Computed values

- a-InGaO (In:Ga = 1:5), Ga atom (neighbours O at 1.85, 1.90, 1.91, 1.98 and 2.13 Å; nearest metal Ga at 2.91 Å; 5.05 Å from the defect) at an O vacancy holding one H (charge 0; as H on metal; the missing O was bonded to 1 In and 3 Ga; nearest metals Ga at 1.9 Å, Ga at 2.1 Å, In at 2.3 Å, Ga at 2.3 Å and In at 3.5 Å): r2SCAN (remark: a learned potential made the glass; it may ionize in a larger cell; this form is never the stable one in HSE06) s-orbital spin population in the atom's PAW sphere 0.007 electrons, n_p↑ − n_p↓ within the atomic PAW sphere 0.006 electrons, net spin of d character in the atom's projector augmented-wave sphere 0.001 electrons